Calculated properties

Crystal & Space group & Theory & Result & expt. \\
\hline
WFe4NiAl4 & Pmmn, orthorhombic & r2SCAN meta-GGA & volume 11.9 Å^3/atom & - \\
ThMo6As2S6 & R-3 & r2SCAN meta-GGA & D_calc 6.77 g/cm^3; energy above the convex hull of competing phases 168 meV/atom; cohesive energy Ec 5.00 eV per atom; DOS at the Fermi level 0.48 per eV per atom & - \\
ScHfTi2N5 & Cm, monoclinic & an optimally tuned hybrid with spin-orbit coupling & theoretical E_gap 1.42 eV & - \\
Na2CaO2 & P-3m1, trigonal & diffusion Monte Carlo on cohesion (with LDA's fixed nodes) & DMC cohesive energy 4.00 eV per atom & - \\
1T-PdTe2 & - & DFT (PBE) & E_form -0.33 eV per atom & formation enthalpy = -75.75 kJ/mol (298.15 K, solution calorimetry) \\
Sr4NI5 & C2/m, monoclinic & r2SCAN meta-GGA & D_calc 4.43 g/cm^3; energy above the convex hull of competing phases 73 meV/atom; cohesive energy Ec 3.45 eV per atom & - \\
ordered Cs1.25Rb0.75Pt & Pm, monoclinic & r2SCAN meta-GGA & D_calc 6.13 g/cm^3; energy above the convex hull of competing phases 60 meV/atom; cohesive energy Ec 2.45 eV per atom & - \\
Na2CdGeO4 & I-4, tetragonal & r2SCAN meta-GGA & magnetic moment per atom 0.00 μ_B/atom & - \\
CaB2O4 & P21/c, monoclinic & r2SCAN meta-GGA & magnetic moment per atom 0.00 μ_B/atom & - \\
TlInGe2Se6 & P1, triclinic & HSE06 hybrid DFT & theoretical E_gap 2.69 eV & TlInGe2Se6 (trigonal, R3): band gap = 2.38 eV \\
Ta2GaC MAX phase & P63/mmc & r2SCAN meta-GGA & D_calc 13.00 g/cm^3; energy above the convex hull of competing phases -16 meV/atom; cohesive energy Ec 7.17 eV per atom; DOS at the Fermi level 0.38 per eV per atom & density = 13.05 g/cm³ (theoretical density from lattice parameters) \\
NaCrVF6 & P-31c, trigonal & DFT (PBE) & D_calc 3.62 g/cm^3; energy above the convex hull of competing phases 66 meV/atom; cohesive energy Ec 4.58 eV per atom & - \\